When Ta2WMoSi8(010) [#35] (12.0-Å-thick slab) is calculated with PBE, the density of states within about 0.2 eV of the Fermi level is 0.464 states/eV per atom.
We ran PBEsol on Ta2TiC3(10-10) [#164] (10.8-Å-thick slab) and found that its density of states within about 0.2 eV of the Fermi level is 0.303 states/eV per atom.
When Au3Zn(111) [#221] (4.6-Å-thick slab) is calculated with PBEsol (remark: doubtful: the k-mesh, or the interpolation on it, may be too coarse), the density of states within about 0.2 eV of the Fermi level is 0.451 states/eV per atom.
We ran PBEsol on WMoN2 [Imm2] and found that its density of states within about 0.2 eV of the Fermi level is 0.516 states/eV per atom and its mean Fermi velocity is 5.923 10⁵ m/s.
We ran PBE on CuCrSe2 [R3m] and found that its density of states within about 0.2 eV of the Fermi level is 0.108 states/eV per atom, its spin polarisation near the Fermi level is 87.03 % and its largest spin moment on one atom is 3.231 μB.
We ran PBEsol on NaCl-type lanthanum phosphide(110) (12.7-Å-thick slab) (remark: doubtful) and found that its density of states within about 0.2 eV of the Fermi level is 0.179 states/eV per atom.
We ran LDA on palladium disulfide(010) [#61] (11.2-Å-thick slab) and found that its density of states within about 0.2 eV of the Fermi level is 0.281 states/eV per atom.
When hexagonal close-packed technetium(10-10) (4.7-Å-thick slab) is calculated with r2SCAN, the density of states within about 0.2 eV of the Fermi level is 1.090 states/eV per atom.
We ran PBE on TiVO4(100) [#31] (5.8-Å-thick slab) and found that its density of states within about 0.2 eV of the Fermi level is 0.235 states/eV per atom, its spin polarisation near the Fermi level is 98.25 % and its largest spin moment on one atom is 0.792 μB.
We ran PBE on a film, in (10-10) orientation, of NiCdSn2 (film thickness ~7 Å, plane indexed on the ordered lattice, Ge replacing the outermost Sn atoms) and found that its density of states within about 0.2 eV of the Fermi level is 0.492 states/eV per atom.
We ran LDA on the (101) surface of MnSn2 [I4/mcm] (6.2 Å film) and found that its density of states within about 0.2 eV of the Fermi level is 0.834 states/eV per atom, its spin polarisation near the Fermi level is -28.91 % and its largest spin moment on one atom is 2.512 μB.
We ran PBE on PdNiAlBi(100) [#31] (12.5-Å-thick slab) and found that its density of states within about 0.2 eV of the Fermi level is 0.473 states/eV per atom.